DFT results

Sr$_{4}$SeTe$_{2}$S (No. 65) was studied in r2SCAN meta-GGA, where its m$_{e}$* equals 0.36 m₀.
Al$_{4}$S$_{4}$IClBr$_{2}$ (No. 1) was studied in r²SCAN+D4, where its m$_{e}$* equals 0.57 m₀.
Pb$_{2}$RbCsCl$_{6}$ (No. 31) was studied in rMS-RPBEl (remark: doubtful: it relaxed to a cell whose proportions differ from the given one's by over 8%), where its m$_{e}$* equals 1.00 m₀.
Within r²SCAN+rVV10, Zn$_{4}$Cd$_{3}$Se$_{7}$ (No. 160) is found to have a m$_{e}$* of 0.11 m₀.
Sc$_{2}$Sr$_{3}$O$_{5}$Te (No. 123) was studied in r²SCAN+D3(BJ)-ATM, where its m$_{e}$* equals 0.48 m₀.
Within MGGAC, Rh$_{2}$Ti$_{2}$SbAs (No. 115) (remark: doubtful) is found to have a m$_{e}$* of 0.61 m₀.
LiCa2PO (P4/mmm) was studied in TASK, where its m$_{e}$* equals 0.30 m₀.
Zn$_{2}$AgI$_{5}$ (No. 1) was studied in r2SCAN meta-GGA, where its m$_{e}$* equals 0.34 m₀.